| Crystal | Space group | Case | Method | Remark | Substitution energy [eV] |
|---|---|---|---|---|---|
| Ca3PtGa3Sn2 | P31m | Zn substituting for Sn, 1 in 6 | PET-MAD-S 1.6 (machine-learned potential) | - | 0.5 |
| trigonal ZrSn<sub>3</sub>S<sub>5</sub>Te<sub>3</sub> | P3m1, no. 156 | iodine on the sulfur site (site 1 of 5), sublattice concentration 1/15 | r2SCAN+SOC | doubtful: it includes the strain energy of another functional's geometry | 0.1 |
| Mn2VPO7 | Cm | Zn substituting for Mn, 1 in 8 | r2SCAN+rVV10 | doubtful: it includes the strain energy of another functional's geometry | 1.1 |
| cubic barium disilicide | - | scandium on the barium site, sublattice concentration 1/8 | SevenNet-0 (machine-learned potential) | - | 0.8 |
| Nb9Mo7 | Pm-3m | Hf substituting for Nb (next to 7 Mo and 1 Nb), 1 in 18 | MACE-MPA-0 (machine-learned potential) | - | 0.3 |
| karrooite (magnesium dititanate) | Cmcm, no. 63 | germanium on the magnesium site, sublattice concentration 1/6 | r2SCAN | - | 5.4 |
| tetragonal Pd<sub>5</sub>SnP | P4/mmm, no. 123 | indium on the tin site, sublattice concentration 1/4 | MACE-MPA-0 (machine-learned potential) | - | -0.1 |
| FeCoNiAl | F-43m | Mn substituting for Co, 1 in 8 | LDA | doubtful: it includes the strain energy of another functional's geometry | 0.6 |
| cubic Pd<sub>13</sub>Te<sub>3</sub> | Fd-3m, no. 227 | sulfur on the tellurium site (site 2 of 2), sublattice concentration 1/6 | HSE06 | - | 1.4 |
| Ruddlesden-Popper Ba<sub>2</sub>ZrO<sub>4</sub> | I4/mmm, no. 139 | palladium on the zirconium site, sublattice concentration 1/5 | PBEsol | - | 8.6 |
| rhombohedral Zr<sub>6</sub>NO | R-3, no. 148 | selenium on the nitrogen site, sublattice concentration 1/4 | PBEsol | - | 2.6 |
| L12 Ni3Fe | Pm-3m | Be substituting for Fe, 1 in 8 | AM05 | doubtful: it includes the strain energy of another functional's geometry | -0.5 |
| trigonal NbS (niobium monosulfide) | P3m1, no. 156 | scandium on the niobium site, sublattice concentration 1/18 | MACE-MPA-0 (machine-learned potential) | - | -1.6 |
| monoclinic Zr<sub>5</sub>SnSb<sub>2</sub> | C2/c, no. 15 | indium on the tin site, sublattice concentration 1/4 | HSE06 | - | 0.4 |
| tetragonal Nb<sub>3</sub>Au<sub>2</sub> | I4/mmm, no. 139 | titanium on the niobium site (next to 2 Au and 12 Nb), sublattice concentration 1/15 | PBEsol | - | 0.1 |
| tetragonal HfTiGe | P4/nmm, no. 129 | niobium on the hafnium site, sublattice concentration 1/8 | optB88-vdW | doubtful: it includes the strain energy of another functional's geometry | 0.5 |
| Zr3Cr8Al | P3m1 | W substituting for Zr (next to 12 Cr and 4 Zr), 1 in 9 | HSE06 | - | 0.0 |
| PtN2 | Pa-3 | Ta substituting for Pt, 1 in 8 | HSE06 | doubtful: it includes the strain energy of another functional's geometry | -0.2 |
| rhombohedral TiW<sub>6</sub> | R-3m, no. 166 | tantalum on the titanium site, sublattice concentration 1/4 | SevenNet-0 (machine-learned potential) | - | 0.1 |
| cubic NbCoCuIn | F-43m, no. 216 | ruthenium on the cobalt site, sublattice concentration 1/8 | r2SCAN | - | -0.2 |
| Si4Ge3Sn | Cmm2 | Co substituting for Si (next to 1 Ge, 2 Si and 1 Sn), 1 in 16 | r2SCAN+rVV10 | doubtful: it includes the strain energy of another functional's geometry | 1.6 |
| monoclinic calcium acetylide-III | - | boron on the carbon site (5-fold site), sublattice concentration 1/16 | PBEsol | - | 2.5 |
| orthorhombic SrAuAg | Pnma, no. 62 | barium on the strontium site, sublattice concentration 1/8 | PBEsol | - | 0.1 |
| orthorhombic Ti<sub>2</sub>WCuAl<sub>8</sub> | Amm2, no. 38 | mercury on the aluminum site (next to 6 Al, 2 Cu, 2 Ti and 2 W), sublattice concentration 1/24 | PBEsol | - | 0.7 |
| tetragonal GeS<sub>2</sub> (germanium(IV) sulfide) | I-42d, no. 122 | palladium on the germanium site, sublattice concentration 1/10 | PBEsol | - | 2.5 |
| niobium gallium carbide MAX phase | - | molybdenum on the niobium site, sublattice concentration 1/16 | HSE06 | - | 1.0 |
| Hg2Zn2S3Se | Cm | Br substituting for Se, 1 in 4 | r2SCAN+rVV10 | doubtful: it includes the strain energy of another functional's geometry | 0.6 |
| cubic U<sub>3</sub>As<sub>4</sub> | I-43d, no. 220 | hafnium on the uranium site, sublattice concentration 1/12 | PBEsol | - | -0.4 |
| orthorhombic Ba<sub>2</sub>WO<sub>5</sub> | Pnma, no. 62 | vanadium on the tungsten site, sublattice concentration 1/4 | PBEsol | - | 1.9 |
| GaP (gallium(III) phosphide) | - | copper on the gallium site, sublattice concentration 1/27 | SevenNet-l3i5 (machine-learned potential) | - | 1.2 |
| tetragonal Ti<sub>3</sub>RuPd<sub>4</sub> | P4/mmm, no. 123 | gold on the palladium site (next to 8 Pd, 1 Ru and 5 Ti), sublattice concentration 1/16 | PET-OMAD-S (machine-learned potential) | - | 0.2 |
| chi-WCo<sub>3</sub> | - | gold on the cobalt site, sublattice concentration 1/18 | r2SCAN+rVV10 | doubtful: it includes the strain energy of another functional's geometry | 1.2 |